Calculated properties

We ran HSE06 hybrid DFT on AgPtRuTi (Pmmm) and found that its calculated E_gap is 0.0 eV.